formula, space group, system, functional, remark, result
tetragonal AgAl5Co4, P4/mmm, "indium-on-silver substitution, substitution level 1/4", GGA-PBEsol, -, lattice constant a 2.807 Å; lattice parameter c 15.75 Å; average distance from the dopant site to its 12 nearest neighbors 2.904 Å; change in cell volume per atom 1.796 %
tetragonal Pt2ScSrZn, I-4m2, -, GGA-PBEsol, without LO-TO splitting, ω_max(Γ) 256 1/cm
Ta5Nb2Ni6, -, "(10-11) film, about 8 Å thick (on the ordered crystal's own axes), with Ti for the outermost Nb", HSE, doubtful, workfunction 4.23 eV
tetragonal Co2MoRu10Ta3, I4/mmm, -, r²SCAN, -, calculated energy gap 0.00 eV
orthorhombic Ca3OSi, Imma, -, MS1, -, formation energy per atom -1.49 eV/atom
tetragonal BaCa2SrTe8, P422, -, PET-MAD-S 1.6 (machine-learned potential), -, GH 20.28 GPa; Hill Young's modulus EH 50.96 GPa; ω_max(Γ) of the simulation cell 185.2 1/cm; formation energy referenced to the P4/nbm phases of BaCaTe4 and SrCaTe4 3.046 meV/atom; Poisson's ratio (Hill) 0.256; longitudinal wave speed cL in a polycrystal 3.399 km/s
LaPtNiAl, R3m, "neutral Ni-on-Al antisite, 32-atom cell, from the pure elements", r²SCAN, -, E_form 1.16 eV
cubic C4Hf3V, Pm-3m, "neutral vacant hafnium site, relative to the pure elements, supercell of 32 atoms", PET-OMAD-S (machine-learned potential), -, E_form 8.34 eV
orthorhombic Mo3V3W2, Immm, "(010) facet, slab thickness = 4.4 Å", PET-OMAD-S (machine-learned potential), -, specific surface energy 2.95 J/m²
WCl3Br, C2/m, -, DFT-LDA, -, calculated largest gap near EF 0.853 eV; calculated occupied-unoccupied gap 0.000 eV
rhombohedral Fe9Mo2Sc, R-3m, -, r²SCAN, -, electronic DOS in a window of about ±0.4 eV centered on the Fermi energy 0.782 states/eV per atom; spin polarization near the Fermi level 0.72 %; maximum spin magnetic moment on a single atom 2.449 Bohr magnetons
Ti3InN2, P63/mmc, "neutral Ti vacancy (6-fold site), 48-atom cell, from the pure elements", HSE, doubtful: it includes the strain energy of another functional's geometry, E_form 3.10 eV
monoclinic Ag2LiS3SeV, Cm, -, HSE, -, hole effective mass (harmonic mean over directions) 0.705 m_0; median optical transition energy E_med 5.583 eV
tetragonal Cl4Cs2Mg, I4/mmm, "(100) facet, slab thickness = 10.1 Å", GGA-PBEsol, -, ionization energy 5.70 eV
tetragonal Ag2NbPd5, I4/mmm, "gold-on-palladium substitution (next to 4 Ag, 2 Nb and 6 Pd), substitution level 1/20", optB88-vdW, -, electronic DOS in a window of about ±0.4 eV centered on the Fermi energy 0.504 states/eV per atom
tetragonal Ir2Rh, I41/amd, "(001) facet, slab thickness = 11.4 Å", r²SCAN, -, electronic DOS in a window of about ±0.2 eV centered on the Fermi energy 1.099 states/eV per atom